When P substituting for Co at the coincidence interface of Si-terminated CoSi2(111) with β-Si3N4(0001) (one solute atom per 0.49 nm², matched at 4:1 surface cells, rotated by 0°, Si3N4 strained by -1.2% and -1.2%) is calculated with DFT-PBEsol (remark: not checked against measurements; an idealized interface, with no sites tried inside the Si3N4), the ΔE_seg for the lowest-energy segregation site, bulk CoSi2 substitutional reference (negative = attractive) is -0.71 eV.
We ran ωB97M-V with measured sublimation enthalpies on the reaction Ir(C2H4)2Cp(g) + 9/2 N2H4(g) → Ir(s) + 9 HCN(g) + 11 H2(g) (remark: this method missed its lab check) and found that its ΔH_rxn(298 K) is 6.73 eV.
We ran r2SCAN+rVV10 on rescaled rev-vdW-DF2 geometries on Ge in place of one Ni atom 4.4 Å below the Ni-terminated δ-Ni2Si(100) surface (axes b < a < c) (remark: the same calculation in rev-vdW-DF2 missed its lab check on pure metals; the clean slab may be magnetic) and found that its substitution energy of Ge for Ni relative to solid Ge and ferromagnetic bulk Ni is 2.39 eV.
When the reaction Ru(C6H6)(chd)* → Ru(cyclo[CH2CHCHCHCHCH])(C6H6)* + H* on Ru/Si-terminated CsCl-type RuSi(110) (chd: 1,3-cyclohexadiene) is calculated with harmonic transition-state theory on RPBE//rev-vdW-DF2, the log10(k_rev/s⁻¹) at 300 °C, per site at unit coverages is 13.1 and the log10 of the reactive sticking probability at 300 °C is -17.4.
When the reaction F* + RuO4 → RuO4F* (bound by one of its O in the place of that F) on amorphous Al2O3 with a surface F density of 7.2 nm⁻² (surface cell area 1.11 nm², p = 10 Pa) is calculated with transition-state theory on r2SCAN+rVV10 (remark: this method missed its lab check on sticking probabilities; one patch of a glass that a learned potential made; the slab has a lower form), the activation energy for reaction out of the adsorbed state from the Arrhenius equation at 250 °C is 1.00 eV, the log10 of the forward prefactor in s⁻¹ at 250 °C, with the adsorbed state as the initial state is 12.1, the decadic logarithm of the rate coefficient in s⁻¹ for reaction out of the adsorbed state at 250 °C is 2.5, the log10 of the rate constant of the reverse reaction in s⁻¹ at 250 °C is 10.1 and the log10 of the forward turnover frequency in s⁻¹ at 250 °C, neglecting the reverse reaction is -1.3.
We ran PBEsol on rescaled r2SCAN geometries on a freestanding 0.46-nm-diameter nanowire oriented along the [0001] direction of Os in P6_3/mmc (5 atoms per period) (remark: not checked against measurements; the relaxation wasn't fully converged) and found that its energy per atom relative to the bulk crystal at 0 K is 3.210 eV atom⁻¹ and its effective surface energy γ_eff at 0 K (excess energy per nominal area) is 4.19 J/m^2.
When the reaction O-H* + RuCp2 → O-Ru(C5H5)* + CpH (RuCp2 = bis(cyclopentadienyl)ruthenium) at a full inhibitor layer of bis(dimethylamino)dimethylsilane (bound by SiMe2(NMe2)2 + H* → SiC4H12N* + C2H7N; 2.1 per nm²), less one molecule per cell, on amorphous SiO2 with 4.1 OH per nm² (1.45 nm² cell, gas at 10 Pa) is calculated with transition-state theory on ωB97M-V//r2SCAN+rVV10 (remark: not checked against measurements; one patch of a glass that a learned potential made; the reference layer relaxed to a lower form; the slab has a lower form; with estimated vibrations), the log10(r_net / s⁻¹) per site at 150 °C, competing reactions neglected is -22.2, the log10(r_net / s⁻¹) per site at 250 °C, competing reactions neglected is -18.1 and the log10(r_net / s⁻¹) per site at 350 °C, competing reactions neglected is -15.3.
When As migration by the interstitial mechanism in CaF2 in Fm-3m (path: the lowest for long-range travel within one plane, charge -1) is calculated with DD-r2SCAN (remark: a rival form or path lies close; not checked against measurements), the lowest eigenvalue of the saddle-point elastic dipole tensor relative to the orientation-averaged ground state (positive for lattice expansion) is -5.5 eV, the second-largest eigenvalue of the migration dipole tensor P_sad − ⟨Pgs⟩, ground state averaged over its orientations, positive sign for dilation is -0.4 eV and the largest eigenvalue of ΔPij = Pij(saddle) − ⟨Pij(ground state)⟩ averaged over orientations (positive for lattice expansion) is 9.3 eV.
We ran ωB97M-V/SMD//B3LYP-D4 on Ge–Ge bond oxidation in GeH(GeH3)(OH)-GeH3 (a germanium cluster model) by H2O2 in aqueous solution (reactants plus 3 explicit H2O, etchant conc. 1 M, multistep oxidative route) (remark: this method missed its lab check; ωB97M-V's barriers for Ge and SiGe are far above those from measured etch rates) and found that its ΔG‡ component at 25 °C from the electronic energy in vacuum is 70.8 kJ/mol, its continuum solvation component of the Gibbs free energy barrier at 25 °C is 26.8 kJ/mol, its zero-point energy contribution to the Gibbs free energy of activation at 25 °C is 0.0 kJ/mol, its ΔH_therm contribution to ΔG‡(25 °C) is 0.9 kJ/mol and its entropic contribution (−TΔS‡) to the Gibbs free energy of activation at 25 °C is 51.7 kJ/mol.
We ran transition-state theory with Eckart tunneling on r2SCAN-D4//ωB97X-D3(BJ) on the gas-phase ligand exchange SnCl4 + Al(C2H5)3 → Sn(C2H5)Cl3 + Al(C2H5)2Cl (remark: not checked against measurements; overstated, as the saddle lies below the reactants) and found that its log₁₀[k∞(100 °C)/(cm³ molec⁻¹ s⁻¹)] is -14.2, its log₁₀[k∞(200 °C)/(cm³ molec⁻¹ s⁻¹)] is -14.5, its log₁₀[k∞(300 °C)/(cm³ molec⁻¹ s⁻¹)] is -14.6 and its log₁₀[k∞(400 °C)/(cm³ molec⁻¹ s⁻¹)] is -14.7.
When the reaction O-H* + TiCl4 → O-TiCl3* + HCl on amorphous HfO2 with 6.7 OH per 100 Å² of surface (A = 1.19 nm² per cell) is calculated with r2SCAN+rVV10 (remark: this method missed its lab check on barriers; includes a surface proton's move; one patch of a glass that a learned potential made; the adsorbed molecule has a nearly broken bond), the activation energy from the adsorbed state is 0.89 eV.
When the point defect Pd_Si in Si-I (most stable configuration of each charge state) is calculated with hybrid DFT (HSE06) (remark: the spin is unsure), the (+1/0) charge transition level above the VBM at -1.5% hydrostatic volume change is 0.319 eV, the (+1/0) charge transition level above the VBM at +1.5% hydrostatic volume change is 0.339 eV, the (+1/0) transition level above the valence band maximum under -2% biaxial (001) in-plane strain, for the lowest-energy orientation is 0.020 eV, the (+1/0) transition level above the valence band maximum under +2% biaxial (001) in-plane strain, for the lowest-energy orientation is 0.104 eV, the CTL (+1/0) from the valence band edge at -1% strain, [110] uniaxial loading, most favourable orientation is 0.204 eV and the CTL (+1/0) from the valence band edge at +1% strain, [110] uniaxial loading, most favourable orientation is 0.271 eV.